DFT results

Formula	Symmetry	Functional	Result
Ga₈Ir₂Mn	C2/m	DFT (r2SCAN)	density of states at the Fermi energy including spin-orbit interaction 0.22 per eV per atom
NiYGe₃	I4mm	DFT (r2SCAN)	electronic density of states at the Fermi level N(EF) 0.20 per eV per atom
Y7Pt2Se2	Imm2	DFT (r2SCAN)	rigidity modulus 34.3 GPa; E-modulus 88.3 GPa; Poisson coefficient 0.29; volumetric mass density 6.90 g/cm3; bulk modulus −V(∂P/∂V) 67.8 GPa; elastic anisotropy index Aᵁ 0.31
In₂Ba₃O₅Te	P4/mmm	r2SCAN shifted to the HSE06 gap	n∞ 2.24; high-frequency relative permittivity 5.03; index of refraction n for 589 nm light 2.41; birefringence in the long-wavelength limit 0.071; birefringence at 589 nm 0.281; threshold energy for direct absorption of 1 per micrometer 2.00 eV
MgVSi2O6	C2/c	r2SCAN+U	bulk modulus B 132 GPa
La₆As₂P₃S	C2/m	r2SCAN+rVV10	shortest La–P bond length 2.99 Å; shortest La–As bond length 3.03 Å; shortest La–S bond length 3.05 Å
Nb9Ni4Ge	I4/mcm	DFT (r2SCAN)	bulk modulus B 198 GPa
Mn₂Sc	Cmcm	DFT (r2SCAN)	average Sc Bader charge 1.41 e; average Mn Bader charge -0.71 e